Computed values

When the gas-phase reaction Cu(OH) → Cu + OH is calculated with CCSD(T)//PBE0-D3(BJ) (remark: not checked against measurements; a large T1 diagnostic; the program warned about an electronic state), the bond dissociation enthalpy at 298 K is 316.8 kJ mol⁻¹.

When the gas-phase reaction Y(OAc)3 → Y(OAc)2 + OAc is calculated with CCSD(T)//PBE0-D3(BJ) (remark: not checked against measurements; the program warned about an electronic state), the bond dissociation enthalpy at 298 K is 605.3 kJ mol⁻¹.